* PdAsSe (P213): r2SCAN with spin-orbit coupling band gap by r2SCAN with spin-orbit coupling 0.00 eV
* chalcopyrite zinc tin arsenide (I4̄2d): r2SCAN with spin-orbit coupling band gap by r2SCAN with spin-orbit coupling 0.29 eV
* LiAuO₂ (I4₁22): r2SCAN with spin-orbit coupling band gap by r2SCAN with spin-orbit coupling 1.77 eV
* ordered Mg₀.₁₂₅Hg₀.₈₇₅Te (F4̄3m): r2SCAN with spin-orbit coupling band gap by r2SCAN with spin-orbit coupling 0.00 eV
* YTaB4 (P6/mmm): r2SCAN with spin-orbit coupling band gap by r2SCAN with spin-orbit coupling 0.00 eV
* HgGaSbTe (R3m): r2SCAN with spin-orbit coupling band gap by r2SCAN with spin-orbit coupling 0.00 eV